Computed values

Formula & Method & Interface energy [J/m²] \\
\hline
interface between TiAl and BAs(001) & r2SCAN & 0.941 \\
interface between PtSi and ZnSe(001) & r2SCAN & 1.03 \\
interface between NbSi2 and Ge(110) & r2SCAN & 1.28 \\
interface between ZrGe2 and InAs(100) & r2SCAN & 0.0519 \\
interface between Ru and InGaP2(110) & r2SCAN & 0.864 \\
interface between Ru and GaP(110) & r2SCAN & 1.06 \\
interface between TiSi2 and Ga2AsSb(110) & r2SCAN & 1.29 \\
interface between ZrSi2 and Cd2SeTe(110) & r2SCAN & 0.317 \\